Computed values

WMo2C3 (#8), (010) facet, 7.2 Å thick by DFT-r2SCAN => density of electronic states g(E) within roughly 0.2 eV on either side of the Fermi level 0.414 states/eV per atom
NbMo (#65) by AM05 => density of electronic states g(E) within roughly 0.2 eV on either side of the Fermi level 0.646 states/eV per atom, average Fermi velocity 7.413 10⁵ m/s
WGeSi, thin film exposing the (010) face, ~8 Å thick ({001} of the parent tetragonal lattice), outermost Ge replaced by Ta by DFT-PBEsol => density of electronic states g(E) within roughly 0.2 eV on either side of the Fermi level 0.437 states/eV per atom
δ′-NbN by DFT-PBEsol => density of electronic states g(E) within roughly 0.2 eV on either side of the Fermi level 0.202 states/eV per atom, average Fermi velocity 4.731 10⁵ m/s
rock-salt InN (Fm-3m), (001) surface, 9.3 Å film by DFT (LDA) => density of electronic states g(E) within roughly 0.2 eV on either side of the Fermi level 0.192 states/eV per atom
VReSi4 (#12), (100) facet, 7.7 Å thick by DFT-PBEsol => density of electronic states g(E) within roughly 0.2 eV on either side of the Fermi level 0.693 states/eV per atom
Fe, (111) film, about 8 Å thick, with Ni for the outermost Fe by PW91 => density of electronic states g(E) within roughly 0.2 eV on either side of the Fermi level 1.007 states/eV per atom, degree of spin polarisation around EF -34.42 %, largest single-site spin moment (m_max) 2.717 μ_B
YTaC2 (R-3m), (11-20) surface, 8.1 Å film by DFT-PBE => density of electronic states g(E) within roughly 0.2 eV on either side of the Fermi level 0.302 states/eV per atom